Computed values

DD-PBE0 predicts that H interstitial in an amorphous In-Sn mixed oxide (In:Sn = 5:1 by moles of metal) (sample #4 (155 atoms), Fermi level at the CBM, relative to ½H2) (remark: a learned potential made the glass; not checked against measurements; includes a lasting rearrangement of the glass) has a minimum formation energy across sites in the -1 charge state (O–H configuration with two electrons trapped nearby) of -0.36 eV. r2SCAN gives interstitial H in amorphous In-Al-Zn oxide (In:Al:Zn = 3:1:2) (154-atom sample no. 4, Fermi level at the conduction band minimum, against ½H2) (remark: a learned potential made the glass; not checked against measurements) a ΔE_f of the most stable configuration among the sites, q = +1 of -1.39 eV and a formation energy at the energetically preferred site for net charge -1, taking only the hydride form for the -1 state of 0.85 eV. HSE06 (relaxed in HSE06) gives H interstitial in an amorphous In-Si mixed oxide (In:Si = 14:1 by moles of metal) (sample #2 (152 atoms), Fermi level at the CBM, relative to ½H2) (remark: a learned potential made the glass; not checked against measurements) a ΔE_f of the most stable configuration among the sites, q = +1 of -1.44 eV and a formation energy at the energetically preferred site for net charge -1, taking only the hydride form for the -1 state of 1.12 eV. HISS gives hydrogen interstitial (H_i) in amorphous SnO2 (sample #6 (156 atoms), Fermi level at the CBM, relative to ½H2) (remark: a learned potential made the glass; not checked against measurements) a ΔE_f of the most stable configuration among the sites, q = +1 of -1.74 eV, a formation energy at the energetically preferred site for net charge -1, taking only the hydride form for the -1 state of 0.02 eV and a minimum formation energy across sites in the -1 charge state (O–H configuration with two electrons trapped nearby) of -1.20 eV. r2SCAN predicts that interstitial H in amorphous In2O3 (in cells of 150 atoms) (sample #1 (150 atoms), Fermi level at the CBM, relative to ½H2) (remark: a learned potential made the glass; not checked against measurements; the trap may ionise in a larger cell; includes a lasting rearrangement of the glass) has a minimum formation energy across sites in the -1 charge state (O–H configuration with two electrons trapped nearby) of 0.31 eV. HISS predicts that H interstitial in an amorphous In-Mg mixed oxide (In:Mg = 5:1 by moles of metal) (sample #6 (145 atoms), Fermi level at the CBM, relative to ½H2) (remark: a learned potential made the glass; not checked against measurements) has a ΔE_f of the most stable configuration among the sites, q = +1 of -1.32 eV and a formation energy at the energetically preferred site for net charge -1, taking only the hydride form for the -1 state of 0.86 eV. HISS predicts that H interstitial in an amorphous Ga-Zn mixed oxide (Ga:Zn = 1:2 by moles of metal) (sample #4 (156 atoms), Fermi level at the CBM, relative to ½H2) (remark: a learned potential made the glass; not checked against measurements) has a ΔE_f of the most stable configuration among the sites, q = +1 of -0.49 eV. HISS gives interstitial hydrogen in amorphous indium gallium zinc oxide (In:Ga:Zn = 1:2:1) (sample #4 (171 atoms), Fermi level at the CBM, relative to ½H2) (remark: a learned potential made the glass; not checked against measurements) a formation energy at the energetically preferred site for net charge -1, taking only the hydride form for the -1 state of 0.31 eV and a minimum formation energy across sites in the -1 charge state (O–H configuration with two electrons trapped nearby) of 0.00 eV.